Simulation summary

WRu2Be (space group Fm-3m) / r²SCAN / CIELAB lightness L* 81 / CIELAB red-green coordinate a* -2 / CIELAB b* -3 / chroma (C*$_{ab}$) 3
Ga2CrTe4 (space group P-3m1) / r2SCAN+rVV10 / imaginary part of the interband dielectric function at 3 eV 10 / imaginary part of the interband dielectric function at 5 eV 11
Sr$_{5}$Zn$_{5}$Ga$_{2}$ (space group C2/m) / r²SCAN / 3d orbital population per Zn atom (occupied states) 10 / mean energy of the filled zinc 3d states measured from the Fermi level -7.25 eV / 4s orbital population per Ga atom (occupied states) 1.7 / mean energy of the filled gallium 4s states measured from the Fermi level -5.94 eV / 4p orbital population per Ga atom (occupied states) 3.6 / mean energy of the filled gallium 4p states measured from the Fermi level -1.58 eV
Bi$_{4}$O$_{4}$Se$_{3}$ (space group Amm2) / r²SCAN / electron mass parallel to the b-axis 0.19 m_e / m$_{e}$*[001] 1.5 m_e / m$_{e}$* along a 1.6 m_e
HoMnGe (space group Pnma) / r²SCAN / imaginary part of the interband dielectric function at 3 eV 11 / imaginary part of the interband dielectric function at 5 eV 9.1
Cr2FePd9 (space group P4/mmm) / r²SCAN / modulus of elasticity in shear 60.8 GPa / Young's modulus 163 GPa / Poisson's ratio ν 0.34 / mass per unit volume 10.6 g/cm3 / bulk modulus B 172 GPa / universal anisotropy 1.4
V$_{2}$Pd$_{6}$Cu (space group Fmmm) / r²SCAN / mean atomic volume 14.3 Å^3/atom
TlCr$_{2}$Se$_{4}$ (space group P2/m) / r2SCAN+rVV10 / saturation magnetic polarisation J$_{s}$ 0.35 T / spin polarisation at the Fermi level 42 %
NaMnInCl$_{6}$ (space group P4$_{2}$nm) / r2SCAN+U+rVV10 / computed min. direct gap 3.25 eV
LaCuAl11 (space group C2/m) / r²SCAN / real relative permittivity (n² − k²) at 633 nm -33 / imaginary part of the dielectric function at 633 nm 29
Fe6AlSn (space group P4/mmm) / r²SCAN / reflectance at 450 nm 48 % / reflectance at 550 nm 51 % / reflectance at 633 nm 56 % / reflectance at 650 nm 57 %
brownmillerite Sr$_{2}$Co$_{2}$O$_{5}$ (space group Ima2) / r2SCAN+U / spectral extent of optical hyperbolicity 0.33 eV / mean interband ε″ (800–2500 nm) 1.7